{"formula": "H interstitial near the amorphous Y2O3/amorphous SiO2 interface", "case": "1.3 Å from interface 1 in a-SiO2, bonded to 1 O for q = +1 and to 1 Si for q = -1", "xc": "TASK", "remark": "one site in one model; shallow levels aren't counted; includes a wider rearrangement of the stack", "stable charge state q at EF = EV (amorphous Y2O3) [e]": 1, "q at EF = E_CBM of amorphous Y2O3 [e]": -1}